Calculated properties

crystal; case; functional; remark; result; experimental value
fcc scandium(II) hydride; -; DFT (PBE); -; formation energy per atom -0.7 eV atom⁻¹; formation enthalpy = -200 kJ/mol, or -0.691 eV/atom
kesterite copper zinc tin sulfide; uniaxial strain ∥ [001]: -1.5%; DFT (PBEsol); doubtful: the gap is so narrow that the bands may be crossed or inverted; calculated smallest valence-to-conduction band gap at the same k-point 0.123 eV; -